Computed values

With r2SCAN + Boltzmann transport with a constant relaxation time, we obtain for full-Heusler Ga$_{2}$IrLi (r2SCAN-relaxed structure) (remark: this method missed its lab check on Hall coefficients for a constant mean free path) a low-field Hall coefficient R$_{0}$ at T = 295 K of 1.06 ×10⁻¹⁰ m³/C.
Calculations on Mo in Im$\bar{3}$m, no. 229 (pure shear stress on the (112) plane in the [$\bar{1}$$\bar{1}$1] direction) with r²SCAN (remark: not checked against measurements) yield an engineering shear strain γ$_{m}$ corresponding to the stress maximum of 17.5 %.